Computed values

According to harmonic transition-state theory on rev-vdW-DF2, the reaction TaCp(CO)3* → TaCp(CO)2* + CO* on Al-terminated Al3Ta(110) (remark: this method missed its lab check on barriers) has a log10(kf/s⁻¹) at 200 °C of 1.1, a log10(kf/s⁻¹) at 300 °C of 3.2, a log10(kf/s⁻¹) at 400 °C of 4.7 and a lg(k_rev/s⁻¹) at 300 °C, site-normalised, unit coverages of 2.3.